r2SCAN shifted to the HSE06 gap run on Li2AgCl3 (No. 43) finished: direct absorption onset at α = 1 μm⁻¹ = 4.80 eV, calculated E_onset − E_g = 0.13 eV, direct absorption onset at α = 10 μm⁻¹ = 6.73 eV, direct optical absorption coefficient α at λ = 589 nm = 0.00 per μm, theoretical maximum power conversion efficiency of a 0.5 μm thick solar cell from direct absorption = 0.0 %